Computed values

compound; symmetry; system; method; remark; result; observed
BaSnZr2O6; P4/mmm; -; LAK; doubtful: it includes the strain energy of another functional's geometry; enthalpy of formation -3.09 eV per atom; -
TaNbSe5; Cmcm, no. 63; -; vdW-DF-cx; -; atomic volume 39.1 Å³/atom; -
Sn2BiTaO6; Pmm2, no. 25; -; LDA; -; atomic volume 15.8 Å³/atom; -
YCoGa5; P4/mmm, no. 123; at 6 GPa; r2SCAN; -; lowest zone-center optical phonon frequency (negative if imaginary) 93.92 cm-1; -
Fe2PtNi9; P4/mmm, no. 123; +3% biaxial strain in the (001) plane; PBEsol; -; strain component in the direction normal to (001) -3.644 %; -
Bi2CdS4; I-42d, no. 122; at 8 GPa; PBE; -; atomic volume 20.4 Å³/atom; -
PbCdSeTe; R3m, no. 160; -1.6% uniaxial strain along [0001]; revTPSS; -; atomic volume 28.1 Å³/atom; -
IrCu5; C2/m, no. 12; -; PBEsol; -; near-Fermi-level density of states (DOS, window half-width ≈ 0.2 eV) 0.576 states/eV per atom; -
MgCdZn2O4; Ima2, no. 46; -; PBEsol; -; atomic volume 13.5 Å³/atom; -
Al3GaAs4; P-43m, no. 215; -; PBEsol; doubtful; ε_∞ (isotropic average) 10.58; -
GeC3; Imm2; -; PBEsol; -; atomic volume 8.6 Å³/atom; -
SbNbC2; -; 2D slab; GLLB-SC; -; conduction-band effective mass 0.27 m_e; -
Sn3SiO8; R-3; +3% biaxial strain in the (10-10) plane, other dimensions held; PBE; doubtful; total energy per atom referenced to zero strain 25.69 meV per atom; -
wurtzite ZnSe; P63mc; -; PBEsol; -; "elastic stiffness coefficient c33 124.3 GPa; elastic stiffness coefficient c44 23.32 GPa; Poisson's ratio (Hill) 0.312; polycrystalline longitudinal sound velocity 4.389 km s⁻¹; speed of sound (shear waves, polycrystal) 2.293 km s⁻¹; Debye temperature from elastic constants 270.8 K"; ZnSe (F-43m): Poisson's ratio 0.28 (polycrystal, CVD), longitudinal speed of sound 4.58 km/s, transverse speed of sound 2.46 km/s, Debye temperature 271 K (calorimetric, extrapolated to 0 K)
Fe2PtPd; Cmmm; at 2 GPa; LDA (VWN); -; "near-Fermi-level density of states (DOS, window half-width ≈ 0.2 eV) 0.673 states/eV per atom; average v_F 4.194 10⁵ m/s; spin polarisation in the vicinity of the Fermi level -41.07 %; largest local spin magnetic moment μ_spin 2.822 μ_B"; -
Ge3Si3N8; R-3m, no. 166; +1.2% uniaxial strain along [0001]; PBEsol; -; "unit-cell parameter a 5.625 angstrom; unit cell dimension c 14.04 angstrom; mass density 5.362 g/cm^3; average nearest-neighbour interatomic distance 1.890 angstrom; shortest Ge–X distance (X in the first shell) 1.872 angstrom; maximum distance from Ge to its first-shell neighbors 1.969 angstrom"; -